Calculated properties

With optB88-vdW//rev-vdW-DF2, we obtain for the reaction CpH* → (Cp)* + H* on Ni-terminated δ-Ni2Si(100) (axes b < a < c) precovered with 15.3 Si per nm² (surface cell area 1.05 nm²) (remark: the same calculation in rev-vdW-DF2 missed its lab check on clean surfaces' barriers) an ETS − EIS, with the adsorbed reactant as initial state of 1.26 eV, a transition-state energy referenced to the vapor-phase reactant of -0.08 eV and a ΔETS relative to the clean surface (gas-phase reference for both) of 0.82 eV.
Calculations on the surface reaction SiI3CH3_ads → SiI2CH3_ads + I_ads on Ti5Si3(0001), Si/Ti termination with harmonic transition-state theory on RPBE//rev-vdW-DF2 (remark: the program warned about an electronic state; it probably has a faster way to split; DFT didn't follow the whole path) yield a lg(k_fwd/s⁻¹) at 200 °C of 10.3, a lg(k_fwd/s⁻¹) at 300 °C of 10.7, a lg(k_fwd/s⁻¹) at 400 °C of 11.0, a log10 kb (s⁻¹ per site, unit coverages) at 300 °C of -15.0 and a log10 of the probability of reaction per surface impingement from the gas at 300 °C of -4.0.
Calculations on the N PKA in gallium(III) nitride (#186) (WZ, PKA coordinated by 4 Ga, 192 atoms, 0 K, recoil ≈3° off a bond axis and away from that neighbor, 68° to a PKA→bonded neighbor vector, 107° to c, impact parameter b = 1.4 Å for N 4.3 Å downrange, single run, E_PKA = 17.2 eV) with RPBE on r²SCAN geometries (remark: not checked against measurements) yield a total formation energy of the relaxed residual defects of 7.71 eV.
With r²SCAN with HSE06 band edges, we obtain for zinc at a substitutional site (Zn_Si) in c-silicon (remark: a charge may not be stable; a further charge may be stable) a highest stable charge state of 0.00 e.
With DFT (r2SCAN), we obtain for GaN with dual cation substitution by Mg (25%) and W (8.33%) in the layered-hexagonal (h-BN-type) phase, layers held planar (zero stress, one Ga32Mg12W4N48 special quasirandom structure (SQS)) (remark: not checked against measurements) an energy relative to the wurtzite phase of 268.5 meV per formula unit.
With RPBE on rescaled r²SCAN geometries, we obtain for the Co_Cu–S_Cu defect pair in copper (#225) (108 atoms in the defect-free supercell) (remark: not checked against measurements; only an order of magnitude, with no vibrational entropy) a log10 of the equilibrium association constant K = [XY]/([X][Y]) in dilute solution at 100 °C (pair and free-solute concentrations per host atom) of 2.9 and a log10 of the equilibrium association constant K = [XY]/([X][Y]) in dilute solution at 400 °C (pair and free-solute concentrations per host atom) of 2.2.
With hybrid DFT (HSE06), we obtain for C_Si near the SiO2/4H-SiC heterointerface, model 3 with both polar faces (a-SiO2/4H-SiC(0001) Si-face, interface 1, 4.7 Å into the a-SiO2, site bonded to 4 O) (remark: one site in one model; shallow levels aren't counted) a stable charge state q for all Fermi levels in the 4H-SiC gap of 0.00 e.
Calculations on hafnium-site tantalum next to oxygen-site sulfur (Ta_Hf–S_O) in monoclinic hafnium dioxide (charge +1, on the O site with 3 Hf at 2.04 to 2.14 Å, atom: S with 1 Ta at 2.32 Å, 4 Hf at 2.40 to 3.21 Å and 8 O at 2.64 to 2.99 Å, part of the defect) with PBEsol ΔSCF on r²SCAN geometries (remark: such values missed their lab check, which had only other elements) yield a S 2p core-level binding energy shift relative to substitutional S on the O site in charge state 0 of 0.45 eV.
Calculations on gaseous ZnMe(SMe) (name: (methanethiolato)(methyl)zinc) with binary-encounter-Bethe (BEB) theory on G0W0 levels//ωB97X-D3(BJ) (remark: this method missed its lab check) yield a σ_max (total electron-impact ionization) of 13.6 Å².
With ωB97X-V, we obtain for the TS for the homogeneous vapor-phase exchange of ligands that converts RuOF4 and Al(C2H5)3 into RuO(C2H5)F3 and Al(C2H5)2F (via the spin-singlet route) an imaginary frequency magnitude of 111 cm^-1 and a total Hirshfeld charge of the reactant 1 fragment of 0.17 e.
With DD-r²SCAN, we obtain for gallium-site tantalum (Ta_Ga) in CuAu-type InGaAs2 (net magnetization 0 μB (q = +2), 1 μB (q = +1)) (remark: such barriers missed their lab check, and real ones can be far lower) an electron capture barrier Eb (classical, CCD, initial charge state q = +2) of 0.32 eV, a Marcus barrier for electron capture in charge state +2 of 0.32 eV, a classical hole capture barrier at charge +1 from the configuration coordinate diagram of 0.00 eV and a Marcus barrier for valence-band hole capture by the +1 charge state of 0.00 eV.
With RPBE//rev-vdW-DF2, we obtain for the bond scission of adsorbed CHC(C)OH that gives CHC(C)O* and H* on iridium (100) (remark: not checked against measurements) a reaction energy for separately adsorbed reactants and products of -0.14 eV.
Calculations on hafnium-site tungsten next to hafnium-site gallium (W_Hf–Ga_Hf) in HZO (#7) (polar orthorhombic phase, Hf and Zr in alternate (001) planes, charge -1, spin 1, about C1 symmetry, nucleus: Zr with 7 O at 2.02 to 2.31 Å, 3.41 Å from the atom with the most spin) with r²SCAN on HSE06 geometries (remark: hardly checked against measurements for such a metal; the isotropic part is numerically unsure by about 3 MHz; the isotropic part lacks core polarization; in a test radical the isotropic part was over 25% off the all-electron value) yield a ⁹¹Zr isotropic hyperfine coupling constant of -4.92 MHz.
With hybrid DFT (HSE06), we obtain for interstitial hydrogen in amorphous indium gallium zinc oxide (In:Ga:Zn = 2:1:3) (162-atom cell, configuration 3, Fermi energy at the conduction band edge, ½H2 reference) (remark: a learned potential made the glass; the activation energy is too high, to judge by measurements) an E_f + Em (lowest formation energy, long-range migration barrier), q = +1 of 0.19 eV.
With r²SCAN+rVV10//rev-vdW-DF2, we obtain for an adlayer of dmap on Al/Cu-terminated η2-CuAl(001) (axes b < c < a) (1.48 nm² cell, dmap: 1-dimethylamino-2-propoxide) (remark: not checked against measurements) a mean energy of formation per adspecies at a surface density of 0.7 nm⁻², relative to CH4, H2O, NH3 and H2 gases of 2.68 eV, a mean energy of formation per adspecies at a surface density of 1.4 nm⁻², relative to CH4, H2O, NH3 and H2 gases of 2.70 eV, a mean energy of formation per adspecies at a surface density of 2.0 nm⁻², relative to CH4, H2O, NH3 and H2 gases of 2.77 eV, a mean energy of formation per adspecies at a surface density of 2.7 nm⁻², relative to CH4, H2O, NH3 and H2 gases of 2.95 eV and a mean energy of formation per adspecies at a surface density of 4.1 nm⁻², relative to CH4, H2O, NH3 and H2 gases of 3.56 eV.
Calculations on amorphous 5:1:6 indium-gallium-zinc oxide (in the absence of defects) with LAK on r²SCAN geometries (remark: such values missed their lab check; a learned potential made the glass) yield a ¹⁷O C_Q magnitude averaged over sites and over 7 quenched models of 2.76 MHz, a ¹⁷O NMR quadrupolar coupling C_Q (mean absolute value, minimum over 7 melt-quench models) of 2.49 MHz, a ¹⁷O ⟨abs(C_Q)⟩ (max over 7 quenched cells) of 2.86 MHz, a 1σ sample-to-sample spread in the mean absolute ¹⁷O quadrupolar coupling constant C_Q across 7 quenched samples of 0.13 MHz, a mean size of the quadrupole coupling C_Q of ⁶⁷Zn, mean over 7 quenched samples of 21.1 MHz and a minimum mean magnitude of the ⁶⁷Zn nuclear quadrupole coupling constant C_Q over 7 quenched samples of 20.4 MHz.
Calculations on an O atom (bonded to 4 In; 2.83 Å from the defect) at an O vacancy (charge +2; the missing O was bonded to 4 In; nearest metals In at 2.2 Å, In at 2.4 Å, In at 2.6 Å, In at 2.7 Å and In at 3.5 Å) in amorphous In-Ga oxide (In:Ga = 2:1) with DFT (r2SCAN) (remark: not checked against measurements; a learned potential made the glass; without the cell's charged background, about 0.2 eV higher per unit of positive charge; with the core hole its sign may differ) yield an initial-state ΔBE(O 1s) vs. the O mean in the defect-free film of 0.62 eV and an initial-state chemical shift of the O 1s XPS binding energy from the same atom's defect-free value of 0.30 eV.
Calculations on B diffusion in the Mo bulk with DFT (PBEsol) (remark: the same calculation in r2SCAN missed its lab check) yield an excess energy of B on a substitutional site over the most favorable B configuration there of 0.19 eV and an excess energy of B on an interstitial site over the most favorable B configuration there of 0.00 eV.
Calculations on silicon-site manganese (Mn_Si) in sinoite (disilicon dinitride oxide) (charge -2, spin 5/2, about C1 symmetry, nucleus: Si with 1 O at 1.56 Å and 3 N at 1.75 Å, 3.13 Å from the atom with the most spin) with PBEsol on HSE06 geometries yield an atomic spin population (Voronoi partitioning) of 0.017 electrons.
Calculations on Hf on Ge's site next to N on O's site in alpha-quartz GeO2 (P3121) (in its lowest form at each charge) with hybrid DFT (HSE06) (remark: the pair may not be bound; the supercell may bias an open shell's anisotropy; not checked against measurements) yield a change in defect formation energy at -1.5% volumetric strain under hydrostatic deformation, charge state 0 of 73 meV, a change in defect formation energy at +1.5% volumetric strain under hydrostatic deformation, charge state 0 of -75 meV, a change in defect formation energy at -2% biaxial strain in the (001) plane for charge state 0 of 149 meV, a change in defect formation energy at +2% biaxial strain in the (001) plane for charge state 0 of -158 meV, a change in defect formation energy at -1% strain under uniaxial stress along [100] for charge state 0, most favorable orientation of -9 meV and a change in defect formation energy at +1% strain under uniaxial stress along [100] for charge state 0, most favorable orientation of -55 meV.
With r²SCAN on PBEsol geometries, we obtain for a random distribution of interstitial carbon in nickel monosilicide (#62) (defect-to-lattice-site ratio 12.0:100, initialized at the site selected by a machine-learned force field) (remark: the interstitials may not be on their most stable site; the lattice partly rebuilt itself on relaxing; a cell changed shape, which a film might not allow) a ΔE/interstitial, DFT-search starting site minus original starting site of 0.03 eV.
Calculations on W substituting for Si at the coherent interface of C54 TiSi2(001) with O-terminated α-quartz SiO2(0001) (substituting on the most open Si site, one solute atom per 0.59 nm², matched at 1:1 surface cells, rotated by 0.1°, SiO2 strained by -2.9% and -3.4%, with a the shortest axis and c the longest) with DFT (r2SCAN) (remark: not checked against measurements; an idealized interface, with no sites tried inside the SiO2; may not be fully relaxed) yield an energy change on moving the solute from a substitutional site in bulk TiSi2 to the segregation site of -0.41 eV.
Calculations on the removal of one surface atom as In(g) on initially bare InP(110), after adsorbing 16.3 O per nm² (1.47 nm² cell) with HSE06//r²SCAN+rVV10 (remark: not checked against measurements; a rebuilt layer, which a real surface needn't reach; an upper bound) yield a removal energy at the easiest site found, with any ligands taken from the surface of 6.86 eV.
Calculations on the reaction Ni(CH2CHCH2)(Cp)* + H* → Ni(Cp)* + CH3CHCH2* on Al-terminated Ni2Al3(10-11) with rev-vdW-DF2 (remark: this method puts whole depositions too far uphill) yield a reaction energy for separately adsorbed reactants and products of -3.42 eV.